Simulation summary

Calculations on BaSr2Cu3O6 (C2/m) with TM (remark: doubtful: it includes the strain energy of another functional's geometry) yield a mixing enthalpy with respect to P4/mmm SrCuO2 and P4/mmm BaCuO2 of 12.52 meV atom⁻¹.